Task: estimate the r2SCAN-D4//ωB97X-D3(BJ) result for the exchange reaction MoOCl₃(g) + BH₃(g) → MoH(O)Cl₂(g) + BH₂Cl(g) (remark: not checked against measurements).
Answer: transition-state enthalpy at 298 K (relative to the separated reactants, doublet path, step 2 of 2) -76.3 kJ/mol

Task: estimate the TASK on r2SCAN geometries result for InAs (F-43m) with Bi on 1.56% of the As sites (2.8×10²⁰ cm⁻³) (periodic array of neutral dopants, at the undoped r2SCAN+rVV10 lattice, no spin-orbit coupling) (remark: not checked against measurements).
Answer: shift of the valence band edge on doping (aligned at the host's cores) 0.044 eV, spectral weight kept by the valence band edge 95 %, share of the valence band edge on Bi 4.9 %, shift of the conduction band edge on doping (aligned at the host's cores) 0.009 eV, spectral weight kept by the conduction band edge 99 % and share of the conduction band edge on Bi 0.6 %

Task: estimate the transition-state theory on r2SCAN+rVV10 result for MoCl5 adsorbed on a full inhibitor layer of butylphosphonic acid (bound by BuPO3H2 + OH* → PC4H10O3* + H2O; 4.7 per nm²), less one molecule per cell, on amorphous Ta₂O₅ surface with an OH density of 4.7 nm⁻² (cell footprint 1.27 nm²) (remark: not checked against measurements; one patch of a glass that a learned potential made; the reference layer relaxed to a lower form; the slab has a lower form; with estimated vibrations).
Answer: Arrhenius activation energy of molecular desorption (400 °C) 1.13 eV, log10 of the prefactor of molecular desorption in s⁻¹ (400 °C) 16.9, log10 of the rate constant of molecular desorption in s⁻¹ (250 °C) 6.0, log10 of the rate constant of molecular desorption in s⁻¹ (400 °C) 8.5 and log10 of the rate constant of molecular desorption in s⁻¹ (550 °C) 10.0

Q: What does r2SCAN+rVV10 give for the reaction Ga(CH3)3(g) → Ga(CH3)2* + CH3* (dissociative adsorption; Ga(CH3)2 goes to the As atom and CH3 to the Ga atom) at a threefold atom at the trench's edge and the dimer atom that it bears (bare Ga and bare As) on clean GaAs(001)-β2(2×4) (2.55 nm² cell) (remark: this method missed its lab check on barriers; no saddle was found; the barrier from the intact adsorbed state is unknown)?
A: The activation barrier (from the start of the path) is 0.00 eV.

Q: What does ωB97M-V//ωB97X-D3(BJ) give for the gas-phase dissociation Ru(OAc)3 → Ru(OAc)2 + OAc (remark: not checked against measurements)?
A: The bond dissociation energy at 0 K is 3.37 eV.

Q: What does ωB97M-V//ωB97X-D3(BJ) give for the gas-phase dissociation Hf(NH2)2(NMe2)⁺ → Hf(NH2)2 + NMe2⁺ (remark: not checked against measurements; the spin-orbit correction may lower a closed shell slightly too much; a ground state's spin is unsure; the ion is taken intact, though it has a lower isomer)?
A: The dissociation energy at 0 K is 6.95 eV.

Q: What does PBEsol give for Ge-doped polar orthorhombic Hf₀.₅Zr₀.₅O₂ (Pca2₁) with Ge on 6.25% of cation sites ((001) layer under equibiaxial strain of -3%, one Hf₁₅Zr₁₅Ge₂O₆₄ special quasi-random cell, domain-wall-free switching through Pbcm with oxygen displaced across the cation layers) (remark: not checked against measurements)?
A: The switching barrier is 112.6 meV per formula unit, the energy of the reversed state relative to the start, with the dopants left in place is 1.5 meV per formula unit and the spontaneous polarization (half the charge switched along c) is 72.0 μC/cm².

Q: What does HSE06 ΔSCF on r2SCAN+rVV10 geometries give for a surface Cl atom (bonded to Si; level with the adsorbate-free surface's top heavy atom; one of 2 alike) beside reacted GaEt3 (split into C4H10ClGa (with Cl from the slab, with no bond to the surface) and C2H5 (on Si)) on Cl-terminated Si(100)-(2×1) (one Cl per dimer atom) (surface coverage 0.85 nm⁻²) (remark: its lab check passed, but had no case like this; other products may be lower)?
A: The core-level Cl 2p3/2 binding energy (from the vacuum level of the adsorbate-free surface, calibrated to one measured line) is 204.55 eV.